Simulation summary

A neutral cobalt-site vacancy (V_Co) (next to 4 Co, 4 Ir and 4 Ru) in TaRu₃IrCo₃ (No. 115) (supercell size: 32 atoms) was studied in DFT-HSE06, where its density of states within about 0.4 eV of the Fermi level equals 0.669 states/eV per atom.

Within DFT-r2SCAN, chromium on the copper site (Cr_Cu) in güggenite (MgCu₂O₃) (substituted fraction x = 1/16) (remark: doubtful) is found to have a density of states within about 0.4 eV of the Fermi level of 0.258 states/eV per atom, a net spin moment of the cell of 0.075 μB and a spin polarisation near the Fermi level of -2.63 %.

Within MS-PBEl, a neutral phosphorus-site vacancy (V_P) in Ti₄C₂SbP (No. 187) (relative to the pure elements, supercell of 32 atoms) (remark: doubtful: it includes the strain energy of another functional's geometry) is found to have a formation energy of 2.57 eV.

Within DFT-PBEsol, the (100) face of MoCr₃Rh₄ (No. 139) (d_slab = 9.3 Å) (remark: not the ground state; doubtful) is found to have a mean distance to the nearest neighbour of 2.568 Å, a distance between the film's outermost nuclei of 7.544 Å and a shortest distance between two atoms of 2.509 Å.

Sc₂CoGa (No. 225) was studied in DFT-PBEsol (remark: not the ground state; doubtful), where its largest spin moment on one atom equals 0.300 μB.

Neutral antisite titanium on the chromium sublattice (Ti_Cr) (next to 3 C and 3 N) in Ti₄Cr₂C₃N₃ (No. 156) (relative to the pure elements, supercell of 48 atoms) was studied in DFT-HSE06 (remark: doubtful: it includes the strain energy of another functional's geometry), where its formation energy equals -2.27 eV.

Mo₂WPt₆Cu₃ (No. 65) was studied in MACE-MPA-0 (machine-learned potential), where its volume equals 14.9 Å³ per atom.

InAlPAs (No. 17) was studied in DFT-r2SCAN, where its shear modulus (Hill average) equals 38.91 GPa, its Young's modulus (Hill average) equals 99.08 GPa, its Poisson's ratio (Hill average) equals 0.273, its Vickers hardness (empirical estimate) equals 5.876 GPa, its longitudinal speed of sound in a polycrystal equals 5.412 km/s and its transverse speed of sound in a polycrystal equals 3.023 km/s.

Within DFT-PBEsol, a (100)-oriented slab of Au₃Sn₄ (with a thickness of about 8 Å, orientation given in the ordered crystal's own axes) is found to have a work function of 4.36 eV.

Cobalt on the copper site (Co_Cu) (site 1 of 2) in PtNiCu₂ (No. 119) (dopant: Co, 25%) was studied in DFT (LDA), where its spin polarisation near the Fermi level equals -32.86 %, its net spin moment of the cell equals 2.655 μB and its largest spin moment on one atom equals 1.548 μB.

Mg₅ZnGa₆ (No. 71) was studied in N12, where its density of states within about 0.4 eV of the Fermi level equals 0.353 states/eV per atom.

Within DFT-HSE06, a (101)-oriented slab of CuInSn (t_film ≈ 11 Å, surface ∥ parent {111}_cubic, outermost In → Pd) is found to have a work function of 4.41 eV.

Within MACE-MPA-0 (machine-learned potential), TiNi₂Si₂ (No. 129) is found to have an elastic constant C44 of 63.06 GPa, a Poisson's ratio (Hill average) of 0.338, a longitudinal speed of sound in a polycrystal of 6.419 km/s, a transverse speed of sound in a polycrystal of 3.174 km/s and an elastic Debye temperature of 447.8 K.

Within DFT-PBEsol, the (11-20) surface of AlNbC2 (R-3m) (6.2 Å film) is found to have a work function of 4.35 eV.

Cu₂SiTe₃ (No. 9) was studied in DFT-HSE06, where its calculated widest gap near the Fermi level equals 1.015 eV and its calculated gap between filled and empty levels equals 1.015 eV.

Neutral antisite palladium on the magnesium sublattice (Pd_Mg) in Mg₂ScPd₃ (No. 123) (relative to the pure elements, supercell of 24 atoms) was studied in DFT (LDA) (remark: doubtful: it includes the strain energy of another functional's geometry), where its formation energy equals 0.77 eV.

Chlorine on the bromine site (Cl_Br) (site 1 of 3) in KTl₄Br₅ (No. 71) (substituted fraction x = 1/15) was studied in PET-MAD-S 1.6 (machine-learned potential), where its substitution energy equals -0.23 eV.

Within DFT-r2SCAN, a neutral molybdenum-site vacancy (V_Mo) (site 6 of 7) in W₂Mo₁₃ (No. 2) (molybdenum-rich, 30 atoms/cell) is found to have a formation energy of 3.27 eV.

The (010) face of PuNiC₂ (No. 38) (d_slab = 6.8 Å) was studied in rVV10, where its net magnetic moment equals 1.35 μB per atom.

Rh₆Sn₆SbS₅ (No. 1) (two dopants in close proximity) was studied in mBEEF (remark: doubtful: it includes the strain energy of another functional's geometry), where its interaction energy of the pair (negative for attraction) equals -0.258 eV.

Tellurium on the sulfur site (Te_S) (next to 3 Sn) in a sheet of TaSn₂S₄Se₂ (substituted fraction x = 1/12) was studied in DFT-r2SCAN, where its density of states within about 0.4 eV of the Fermi level equals 0.243 states/eV per atom.

The (100) face of BaIr₂BAs (No. 107) (d_slab = 11.9 Å) was studied in PET-OMAD-S (machine-learned potential), where its surface energy equals 1.30 J/m².

Within DFT-PBEsol, a neutral niobium-site vacancy (V_Nb) (next to 12 Fe, 1 Nb and 3 Y) in YNb₃Fe₈ (No. 156) (relative to the pure elements, supercell of 36 atoms) is found to have a formation energy of 1.11 eV.

Within DFT-HSE06, ScGeBiTe₄ (No. 160) is found to have a calculated band gap of 1.06 eV.

Within GAM, germanium on the gallium site (Ge_Ga) in SrZn₃Ga (No. 107) (substituted fraction x = 1/5) is found to have a density of states within about 0.4 eV of the Fermi level of 0.459 states/eV per atom.

Within DFT-r2SCAN, boron on the silicon site (B_Si) (site 2 of 2) in PdSi₃P₄ (No. 121) (substituted fraction x = 1/12) is found to have a substitution energy of 0.59 eV.

Within DFT-r2SCAN, BaMg₂Ag₄Zn (No. 166) is found to have a lattice constant a of 4.654 Å, a lattice constant c of 29.02 Å, a density of 6.248 g/cm³, a mean distance to the nearest neighbour of 2.802 Å and a shortest distance between two atoms of 2.567 Å.

Within DFT-HSE06, Au substituting for Mg in geikielite (MgTiO3) (R-3) (1 in 8) is found to have a calculated gap between filled and empty levels of 2.007 eV, a net spin moment of the cell of 1 μB and a largest spin moment on one atom of 0.553 μB.

Within WC, Si substituting for Sb (site 2 of 2) in La4Sb3Bi (I4/mmm) (1 in 12) is found to have a density of states within about 0.4 eV of the Fermi level of 0.373 states/eV per atom.

Within DFT-PBEsol, Mg₂Pd₃Bi (No. 12) is found to have a density of states within about 0.4 eV of the Fermi level of 0.341 states/eV per atom.

Within r²SCAN+SOC, La₂PtAu₃Al₄ (No. 115) is found to have a density of states within about 0.4 eV of the Fermi level of 0.523 states/eV per atom.

Sr₃Sn₁₂P₂Se₁₃ (No. 1) (large pair separation) was studied in revTPSS, where its calculated widest gap near the Fermi level equals 0.243 eV and its calculated gap between filled and empty levels equals 0.000 eV.